Simulation summary

With HSE06 with independent particles, at long wavelengths, we obtain for copper zinc silicon sulfide (Cu2ZnSiS4) (Pmn2_1) a static-limit birefringence Δn(0) at the HSE06 independent-particle level of 0.057 and a long-wavelength refractive index (HSE06-IPA) of 2.40.

With HSE06 with independent particles, at long wavelengths, we obtain for HgZn2Te3 (Cc) a static-limit birefringence Δn(0) at the HSE06 independent-particle level of 0.031 and a long-wavelength refractive index (HSE06-IPA) of 2.82.

With HSE06 with independent particles, at long wavelengths, we obtain for CaMnPF (P4/nmm) a static-limit birefringence Δn(0) at the HSE06 independent-particle level of 0.301 and a long-wavelength refractive index (HSE06-IPA) of 2.56.

Calculations on AgMg2InTe4 (I-42m) with HSE06 with independent particles, at long wavelengths yield a static-limit birefringence Δn(0) at the HSE06 independent-particle level of 0.023 and a long-wavelength refractive index (HSE06-IPA) of 2.49.

With HSE06 with independent particles, at long wavelengths, we obtain for Bi3SbO7 (P-1) a static-limit birefringence Δn(0) at the HSE06 independent-particle level of 0.075 and a long-wavelength refractive index (HSE06-IPA) of 2.20.

With HSE06 with independent particles, at long wavelengths, we obtain for MnSnF6 (R-3) a static-limit birefringence Δn(0) at the HSE06 independent-particle level of 0.001 and a long-wavelength refractive index (HSE06-IPA) of 1.40.

Calculations on gadolinium zirconate pyrochlore with HSE06 with independent particles, at long wavelengths yield a static-limit birefringence Δn(0) at the HSE06 independent-particle level of 0.000 and a long-wavelength refractive index (HSE06-IPA) of 1.99.

Calculations on MoF3 (R-3c) with HSE06 with independent particles, at long wavelengths yield a static-limit birefringence Δn(0) at the HSE06 independent-particle level of 0.024 and a long-wavelength refractive index (HSE06-IPA) of 1.61.